Calculated properties

| formula | symmetry | theory | result |
|---|---|---|---|
| Sc₅AgSe₈ | F4̄3m | r²SCAN+rVV10 shifted to the HSE06 gap | direct-transition absorption coefficient α(589 nm) 0.024 per μm; ideal PCE at 0.5 μm absorber thickness (direct transitions only) 13.3 % |
| BiTlFr₂I₆ | Fm3̄m | r²SCAN+rVV10 shifted to the HSE06 gap | direct-transition absorption coefficient α(589 nm) 7.3 per μm; ideal PCE at 0.5 μm absorber thickness (direct transitions only) 30.2 % |
| SnSrB₁₂ | Fm3̄m | r²SCAN shifted to the HSE06 gap | direct-transition absorption coefficient α(589 nm) 0.024 per μm; ideal PCE at 0.5 μm absorber thickness (direct transitions only) 3.3 % |
| AlGa₃Sb₄ | P4̄3m | r²SCAN+rVV10 shifted to the HSE06 gap | direct-transition absorption coefficient α(589 nm) 7.4 per μm; ideal PCE at 0.5 μm absorber thickness (direct transitions only) 28.8 % |
| MnFe3S4 | P-43m | r²SCAN shifted to the HSE06 gap | direct-transition absorption coefficient α(589 nm) 0.00 per μm; ideal PCE at 0.5 μm absorber thickness (direct transitions only) 9.0 % |
| changchengite (IrBiS) | - | r²SCAN shifted to the HSE06 gap | direct-transition absorption coefficient α(589 nm) 15 per μm; ideal PCE at 0.5 μm absorber thickness (direct transitions only) 20.8 % |
| BiCa₃Br₃ | Pm3̄m | r²SCAN shifted to the HSE06 gap+SOC | direct-transition absorption coefficient α(589 nm) 3.9 per μm; ideal PCE at 0.5 μm absorber thickness (direct transitions only) 23.9 % |
| AgSr₂As | Fm3̄m | r²SCAN+rVV10 shifted to the HSE06 gap | direct-transition absorption coefficient α(589 nm) 28 per μm; ideal PCE at 0.5 μm absorber thickness (direct transitions only) 2.6 % |
| Au2S | Pn-3m | r²SCAN shifted to the HSE06 gap+SOC | direct-transition absorption coefficient α(589 nm) 0.00 per μm; ideal PCE at 0.5 μm absorber thickness (direct transitions only) 11.8 % |
| NpVF6 | Fm-3m | r²SCAN+U shifted to the HSE06 gap | direct-transition absorption coefficient α(589 nm) 0.00 per μm |
| YPtSb | F-43m | r²SCAN shifted to the HSE06 gap | direct-transition absorption coefficient α(589 nm) 27 per μm; ideal PCE at 0.5 μm absorber thickness (direct transitions only) 24.5 % |
| TiBa₄P₄ | P4̄3n | r²SCAN+rVV10 shifted to the HSE06 gap | direct-transition absorption coefficient α(589 nm) 18 per μm; ideal PCE at 0.5 μm absorber thickness (direct transitions only) 28.3 % |
| vacancy-ordered double perovskite PtRb₂I₆ | - | r²SCAN+rVV10 shifted to the HSE06 gap | direct-transition absorption coefficient α(589 nm) 11 per μm; ideal PCE at 0.5 μm absorber thickness (direct transitions only) 14.4 % |
| PbCs₂Br₆ | Fm3̄m | r²SCAN+rVV10 shifted to the HSE06 gap | direct-transition absorption coefficient α(589 nm) 8.0 per μm; ideal PCE at 0.5 μm absorber thickness (direct transitions only) 22.4 % |
| HgS | I-43m | r²SCAN+rVV10 shifted to the HSE06 gap | direct-transition absorption coefficient α(589 nm) 9.3 per μm; ideal PCE at 0.5 μm absorber thickness (direct transitions only) 29.0 % |
| Co₃Cu₄YO₁₂ | Im3̄ | r²SCAN+U shifted to the HSE06 gap | direct-transition absorption coefficient α(589 nm) 0.00 per μm; ideal PCE at 0.5 μm absorber thickness (direct transitions only) 16.5 % |